Simulation summary

Cl1 Ir2 La4 N1 (R3̄m, no. 166), non-spin-polarized; r²SCAN+D4; atomic volume 24.7 Å^3/atom
Si1 Te1 Zr1 (P4/nmm, no. 129); r²SCAN+D4; calculated density 6.05 g/cm³; energy relative to competing phases -41 meV atom⁻¹; DOS at the Fermi level 0.22 per eV per atom [observed: density 6.309 g/cm³ (tetragonal, X-ray density from lattice parameters)]
Ru3 Y1 Zr2 (P4/mmm, no. 123); DFT (r2SCAN); elastic shear modulus 77 GPa; elastic modulus 199 GPa
As1 Ti1 (P6₃/mmc, no. 194); DFT (r2SCAN); atomic volume 17.3 Å^3/atom